Computed values

DSH predicts that benitoite-type BaSi4O9 has a calculated maximum gap around the Fermi energy of 8.369 eV and a calculated E_gap (HOMO-LUMO) of 8.369 eV.

DFT (LDA) gives Tl2MnBr2Cl4 (space group I4/mmm, #139) a net magnetization of 0.33 μB/atom.